[HSE06 ΔSCF on r2SCAN geometries] O1 Zn1, Ag(Zn)-V(O) associate, charge +1, atom: Ag with 3 O at 2.28 Å, part of the defect (remark: such values missed their lab check, which had only other elements): Ag 3d core-level binding energy shift relative to substitutional Ag on the Zn site in charge state -1 = 2.10 eV
[r2SCAN ΔSCF] monoclinic ZrO2 [P21/c], Ag on Zr's site, charge -1, atom: Ag with 4 O at 1.96 to 2.04 Å, part of the defect (remark: such values missed their lab check, which had only other elements; less sure, as charge may have moved towards the hole): Ag 3d core-level binding energy shift relative to substitutional Ag on the Zr site in charge state -3 = 4.03 eV, final-state screening term in ΔEB(Ag 3d) relative to Ag_Zr(q = -3) = -1.92 eV